{"formula": "vacuum-separated HfO₂ (011) slab containing 8 cation planes and constructed from the non-centrosymmetric orthorhombic structure (space group Pca2_1)", "case": "polar axis ∥ c, 3 O_ads (peroxide)/37 Å² on each face", "xc": "one-shot HSE06 on r²SCAN+rVV10 orbitals and geometries", "remark": "not checked against measurements", "energy of the uncleaved crystal above the bulk monoclinic phase (space group P21/c) [meV per cation]": 71.9}
{"formula": "amorphous indium gallium zinc oxide with an atomic ratio of In:Ga:Zn = 2:1:2", "case": "Zn atom (bonded to 4 O; 3.27 Å from the defect) at interstitial H (charge -1; as H on metal; nearest metals Zn at 1.6 Å, Zn at 1.7 Å, Ga at 2.8 Å, Zn at 3.3 Å and Ga at 3.3 Å)", "xc": "DFT (r2SCAN)", "remark": "such values missed their lab check; a learned potential made the glass; usually not the lowest form at this charge", "⁶⁷Zn quadrupolar coupling constant C_Q [MHz]": 25.4, "η (EFG)": 0.50}
{"formula": "Al(EtCp)(CH3)2 adsorbed on Al/Ni-terminated NiAl(110)", "xc": "rev-vdW-DF2", "zero-point energy change on adsorption (ΔZPE) [eV]": -0.05, "Bader charge on the adsorbate (net) [e]": -0.64, "ΔWF on adsorption, 1.64 nm² per adsorbate [eV]": -0.53, "highest harmonic vibrational frequency of the adsorbate [cm⁻¹]": 3082}
{"formula": "Ga₅CoLu", "sg": "P4/mmm", "case": "r2SCAN lattice parameters and atomic positions", "xc": "r²SCAN + spin-orbit coupling", "average carrier speed at the Fermi level [×10⁵ m/s]": 7.82}
{"formula": "(0001)-cut slab of B4 (wurtzite, P63mc) GaN with 2 cationic layers and vacuum on both sides", "case": "2×2 slab model with a 35 Å² cross section, F⁻/H⁺ added to the positive/negative side, 3 per side", "xc": "r²SCAN+rVV10", "remark": "not checked against measurements", "⟨dM–N⟩ for μ_3-N at the negative polar surface [Å]": 1.88, "mean net atomic charge from Bader analysis for nitrogen bonded to 3 cations on the face at the negative end of the polarisation [e]": -1.61, "average M–NH distance for NH bridging 3 metal centers on the P− side [Å]": 1.96, "average Bader charge of NH coordinated to 3 cations on the negatively polarized surface [e]": -1.10}
{"formula": "VAl₃", "sg": "I4/mmm", "case": "paired Al and V vacancies, Al3Ti-type structure", "xc": "DFT (r2SCAN)", "remark": "not checked against measurements; uses lower magnetic states in which it wasn't relaxed", "binding energy of the complex for Al vacancy and V vacancy (energy released on pairing) [eV]": 0.30}
{"formula": "LuSi", "sg": "Cmcm", "case": "v_{Si}", "xc": "DFT (PBEsol)", "remark": "the same calculation in r2SCAN missed its lab check on diffusion in compounds; a lower path may exist", "migration barrier along the a axis [eV]": 4.20, "total activation enthalpy of diffusion along [100], ΔHf + ΔHm, at stoichiometry and 300 °C [eV]": 6.47, "migration energy along the b axis [eV]": 4.34, "activation energy for diffusion along b (formation + migration), stoichiometric crystal at 300 °C [eV]": 6.61}
{"formula": "2×1-reconstructed Si(100) with both atoms of each dimer terminated by one H apiece", "case": "HfI4 adsorbed, cell footprint 1.18 nm²", "xc": "transition-state theory on HSE06-D3(BJ)//r²SCAN+rVV10", "remark": "not checked against measurements", "log10 of the rate constant for non-dissociative desorption in s⁻¹ at 150 °C": 8.7, "log10 of the rate constant for non-dissociative desorption in s⁻¹ at 250 °C": 10.4, "log10 of the rate constant for non-dissociative desorption in s⁻¹ at 350 °C": 11.5, "log10 of the rate constant for non-dissociative desorption in s⁻¹ at 450 °C": 12.3}
{"formula": "vacuum-separated HfO₂ (001) slab containing 6 cation planes and constructed from the non-centrosymmetric orthorhombic structure (space group Pca2_1)", "case": "1×2 slab, polar c axis, OH⁻ and H⁺ adsorbed on the positive and negative faces respectively (2 each), 2 Sc-for-Hf substitution and 1 O vacancy, counts per 52 Å² cell, dopants mid-slab", "xc": "one-shot HSE06 on r²SCAN+rVV10 orbitals and geometries", "remark": "not checked against measurements; sensitive to the arrangement of H; the k-mesh can miss a band edge", "ionization potential of the positively poled surface [eV]": 7.45, "IP on the negative side of the polarization [eV]": 7.83, "electron affinity χ of the positively poled surface [eV]": 1.97, "Eea (negatively polarised face) [eV]": 2.36, "calculated band gap Eg (counting any surface states) [eV]": 5.48}
{"formula": "amorphous HfF4", "case": "reaction HfI3* + F* + HI(g) → HfI4* + HF(g) at a top Hf atom (originally bonded to 6 F), 1.39 nm² cell", "xc": "r²SCAN+rVV10", "remark": "not checked against measurements; a state may be metastable; one site of one small amorphous model", "ΔE_uptake of the ligand [eV]": 1.16}
{"formula": "SiO₂ (amorphous, dried, strained and exposed Si, free OH: 1.4/nm²)", "case": "surface O atom (bonded to 2 Si, and to B of the adsorbate; 1.4 Å below the adsorbate-free surface's top heavy atom) beside intact adsorbed BF3, adsorbed at a surface density of 0.69 × 10¹⁴ per cm²", "xc": "PBEsol ΔSCF on r²SCAN+rVV10 geometries", "remark": "its lab check passed, but had no case like this; one small patch, and a learned potential made the glass; the surface is metastable, as it has a lower form; at best metastable, as a reacted form is lower", "O 1s BE (vs. E_vac of the adsorbate-free surface, one-point calibration to experiment) [eV]": 538.16, "ΔBE(O 1s) vs. the substrate peak [eV]": -0.01}
{"formula": "ZnO (space group P63mc) doped with 1.2×10²¹ cm⁻³ Br (2.78% of the O sublattice)", "case": "neutral dopants on a regular lattice, r2SCAN cell of the dopant-free crystal, SOC off", "xc": "HSE06 on r²SCAN geometries", "remark": "not checked against measurements", "doped-to-undoped band velocity ratio at the Fermi surface, corrected for supercell band folding": 1.03, "retained spectral weight (unfolded band, Fermi surface) [%]": 96, "projection of the band onto Br atoms at the Fermi surface [%]": 1.2, "replaced-atom character of the undoped band at the Fermi surface [%]": 1.5}
{"formula": "amorphous indium gallium zinc oxide with an atomic ratio of In:Ga:Zn = 1:2:1", "case": "Zn atom (bonded to 4 O at 1.97 to 2.04 Å), no defects, quench #2", "xc": "LAK on r²SCAN geometries", "remark": "such values missed their lab check; a learned potential made the glass", "⁶⁷Zn quadrupolar coupling constant C_Q [MHz]": 19.9}
{"formula": "3C-SiC", "case": "Cd_{C}, dopant-favourable growth limit, (Δμ_Cd, Δμ_C) = (0, -0.59) eV with respect to the elements", "xc": "r²SCAN with HSE06 band edges", "remark": "not converged with the cell's size; not checked against measurements", "formation energy (charge 0, Fermi level at VBM) [eV]": 9.36, "formation energy (charge -1, Fermi level at VBM) [eV]": 12.05}
{"formula": "(101̄0)-cut slab of B4 (wurtzite, P63mc) AlN with 5 cationic layers and vacuum on both sides", "case": "clean surface", "xc": "r²SCAN+rVV10", "remark": "not checked against measurements; the k-mesh can miss a band edge", "E_vac − E_CBM(bulk) averaged over both faces [eV]": 1.49}
{"formula": "P21/c HfO₂ with 6.25% of the cations replaced by Ti", "case": "εxx = εyy = 0% referred to the polar phase's (111) plane, this phase's own lowest-energy orientation, one SQS realization, Hf₃₀Ti₂O₆₄", "xc": "HSE06 on r²SCAN+rVV10 geometries", "remark": "not checked against measurements; the monoclinic phase is strongly distorted", "ΔE vs. polar Pca21 film [meV per formula unit]": -9.7}